Formula & Space group & Functional & Result \\
\hline
Li2CuIBr2 & Cmc2_1 & r2SCAN+rVV10 & splitting of the top two valence bands 0.00 eV \\
TlInCr2O8 & P-3m1 & DFT (r2SCAN) & splitting of the top two valence bands 0.01 eV \\
CsMn3O6 & C2/m & r2SCAN+U shifted to the HSE06 gap & static refractive index n(0) 2.10; high-frequency relative permittivity 4.40; n at 589 nm 2.30; optical birefringence (λ → ∞) 0.421; double refraction for 589 nm light 0.658; direct absorption onset at α = 1 μm⁻¹ 2.27 eV \\
BaGa4Te7 & Pmn21 & r2SCAN+rVV10 & ΔHf -0.68 eV per atom \\
TiV3O8 & P1 & r2SCAN+U & G-modulus 61.9 GPa; elastic modulus (E) 166 GPa; Poisson ratio (ν) 0.34; D_calc 3.92 g/cm^3; bulk modulus −V(∂P/∂V) 167 GPa; elastic anisotropy index Aᵁ 0.24 \\
C15H11Br2N3Zn & C2/c & r2SCAN+rVV10 & shortest C–H bond length 1.08 Å; shortest C–N bond length 1.33 Å; shortest Zn–N bond length 2.09 Å; shortest Zn–Br bond length 2.42 Å \\
MnPtF6 & R-3 & r2SCAN+U & maximum spin moment within an atomic sphere 4.20 μ_B \\
Ca3Th2PuP6 & C2/m & r2SCAN+rVV10 & shortest Pu–P bond length 2.83 Å; shortest Th–P bond length 2.89 Å; shortest Ca–P bond length 2.95 Å \\
Na4MoO5 & P-1 & DFT (r2SCAN) & bulk modulus K 54 GPa \\
CsNa(BH4)2 & R-3m & DFT (r2SCAN) & convex hull distance ΔE_hull 8 meV per atom; E_coh 3.15 eV per atom; D_calc 2.13 g/cm^3 \\
C20H14F2 & P21/c & r2SCAN+rVV10 shifted to the HSE06 gap & direct absorption onset at α = 1 μm⁻¹ 3.19 eV; calculated energy difference ΔE (absorption onset minus band gap) 0.07 eV; direct absorption onset at α = 10 μm⁻¹ 3.37 eV; direct absorption coefficient at 589 nm 0.00 per μm; limiting efficiency of a 0.5-micrometre-thick solar cell based on the direct absorption spectrum 2.8 % \\
CaZn3 & Cmcm & DFT (r2SCAN) & first-neighbor distance r(Zn–Zn) 2.57 Å; shortest Ca–Zn bond length 2.94 Å \\